Calculated properties

| formula | symmetry | system | method | surface energy [J/m²] |
|---|---|---|---|---|
| (10-11) Sc6Mg3O surface | R-3m | half a layer of O termination above ScMg2 | r2SCAN meta-GGA | 1.0 |